DFT-HSE06 predicts that Be incorporated on the Si sublattice (BeSi) in 4H-carborundum (space group P63mc) (in its lowest form at each charge) (remark: not checked against measurements) has a (−/2−) CTL above the VBM of 1.18 eV, a ∂(ε(-1/-2) − E_VBM)/∂P of -3 meV/GPa and a pressure derivative of the (-1/-2) level depth below the conduction-band minimum of 5 meV/GPa. Measurements on SiC (6H, P63mc) find a defect level above the valence band of 0.6 eV (for Be, acceptor, second of two levels, p-type, Hall effect).
r2SCAN with HSE06 band edges + a polaron self-interaction correction gives Sc incorporated on the Hf sublattice (ScHf) in baddeleyite-type hafnium(IV) oxide (remark: less sure for a partly filled d or f shell; a charge may not be stable; the host's gap may be too narrow; this method missed its lab check) a (+/0) CTL above the VBM of 0.62 eV, a (+/0) CTL below the CBM of 5.06 eV, a (0/−) CTL above the VBM of 0.81 eV and a (0/−) CTL below the CBM of 4.88 eV.
DFT-HSE06 gives vanadium (V, which isn't a vacancy) on Cd's site in zinc-blende CdTe (space group F-43m) (remark: spin-orbit coupling matters here, and is left out; less sure for a partly filled d or f shell; this method missed its lab check) a (+/0) CTL above the VBM of 0.62 eV and a (+/0) CTL below the CBM of 0.95 eV.
DD-r2SCAN predicts that interstitial H (H(i)) in zincblende Si0.5Ge0.5 (an ordered alloy, net spin 1 μB at charge 0 and 0 μB at charge -1) (remark: one charge is never the lowest (negative U)) has a (0/−) CTL above the VBM of 0.19 eV and a (0/−) CTL below the CBM of 0.91 eV.
DFT-HSE06 gives Rh incorporated on the Si sublattice (RhSi) in α-trisilicon tetranitride (on the 6c site with 4 N neighbours at a mean 1.74 Å) (remark: less sure for a partly filled d or f shell; an unsure finite-size correction; the carriers may be the host's own; a charge may not be stable; the host's gap may be too narrow) a (4−/5−) CTL above the VBM of 5.66 eV and a (4−/5−) CTL below the CBM of 0.48 eV.
r2SCAN+rVV10 gives Hf_W defect in a free-standing 2H-WSe2 monolayer (remark: such values missed their lab check) a (−/2−) CTL above the VBM of 1.44 eV, a (−/2−) CTL below the CBM of 0.26 eV and a charge-state transition energy E(-1/-2) on the absolute vacuum scale of -3.90 eV.
DD-RSH-CAM gives Sb incorporated on the Mo sublattice (SbMo) in rhombohedral moly disulfide (remark: this method missed its lab check) a (0/−) CTL above the VBM of 0.19 eV and a (0/−) CTL below the CBM of 1.19 eV.
G0W0 from r2SCAN + r2SCAN relaxation energies predicts that interstitial Na (Na(i)) in boron nitride (BN) (space group F-43m) (remark: the carriers may be the host's own; a lower state may be missing; the host's gap may be too narrow; not converged with the cell's size; not checked against measurements) has a (+/0) CTL above the VBM of 5.34 eV.
rev-vdW-DF2 predicts that N on S's site beside N on S's site in the same plane in free-standing monolayer 2H-WS2 (remark: such values missed their lab check) has a (+/0) CTL above the VBM of -0.35 eV, a (+/0) CTL below the CBM of 2.21 eV, a charge-state transition energy E(+1/0) on the absolute vacuum scale of -6.28 eV, a (0/−) CTL above the VBM of 0.97 eV, a (0/−) CTL below the CBM of 0.89 eV and a charge-state transition energy E(0/-1) on the absolute vacuum scale of -4.96 eV.
DFT-r2SCAN gives Te incorporated on the O sublattice (TeO) in m-zirconium(IV) oxide (in its lowest form at each charge) (remark: not checked against measurements) a (2+/0) CTL above the VBM of 2.19 eV, a ∂(ε(+2/0) − E_VBM)/∂P of -27 meV/GPa and a pressure derivative of the (+2/0) level depth below the conduction-band minimum of 28 meV/GPa.
DD-r2SCAN predicts that Zr incorporated on the Al sublattice (ZrAl) in wurtzite aluminium nitride (space group P63mc) (net spin 1 μB at charge 0 and 2 μB at charge -1) has a (0/−) CTL above the VBM of 5.79 eV and a (0/−) CTL below the CBM of 0.86 eV.